MoIr3 (I4/mmm) by SevenNet-0 (machine-learned potential) (remark: without LO-TO splitting) → highest phonon wavenumber at q = 0 (without LO–TO splitting) 133 cm^-1